* Y₂IrAu in Fm3̄m, No. 225: r2SCAN shear modulus 37.5 GPa, Young's modulus 102 GPa, Poisson ratio 0.35, density 11 g/cm³, hydrostatic bulk modulus 116 GPa, universal anisotropy index 0.00
* MgV₂O₂F₆ in P1, No. 1: r2SCAN+U shear modulus 26.2 GPa, Young's modulus 63.6 GPa, Poisson ratio 0.21, density 3.01 g/cm³, hydrostatic bulk modulus 35.9 GPa, universal anisotropy index 0.99
* La2Ru2Si2C in C2/m: r2SCAN shear modulus 52.2 GPa, Young's modulus 135 GPa, Poisson ratio 0.29, density 6.76 g/cm³, hydrostatic bulk modulus 102 GPa, universal anisotropy index 1.5
* AgCd₂AlSe₄ in I4̄2m, No. 121: r2SCAN+rVV10 shear modulus 15.8 GPa, Young's modulus 43.3 GPa, Poisson ratio 0.37, density 5.33 g/cm³, hydrostatic bulk modulus 57.3 GPa, universal anisotropy index 1.1
* gallium phosphate in C222₁, No. 20: r2SCAN shear modulus 25.2 GPa, Young's modulus 52.5 GPa, Poisson ratio 0.04, density 3.27 g/cm³, hydrostatic bulk modulus 19.0 GPa, universal anisotropy index 1.4; vs observed: density 3.26 g/cm³ (orthorhombic (pseudotetragonal), metastable modification, X-ray density)
* MgAuIn in F4̄3m, No. 216: r2SCAN shear modulus 23.3 GPa, Young's modulus 63.3 GPa, Poisson ratio 0.36, density 8.31 g/cm³, hydrostatic bulk modulus 73.9 GPa, universal anisotropy index 0.02
* CaAu₂Sn in P6₃/mmc, No. 194: r2SCAN shear modulus 26.1 GPa, Young's modulus 70.0 GPa, Poisson ratio 0.34, density 10.2 g/cm³, hydrostatic bulk modulus 73.2 GPa, universal anisotropy index 0.15
* BaMn₃O₆ in C2/m, No. 12: r2SCAN+U shear modulus 68.5 GPa, Young's modulus 176 GPa, Poisson ratio 0.28, density 5.64 g/cm³, hydrostatic bulk modulus 131 GPa, universal anisotropy index 0.91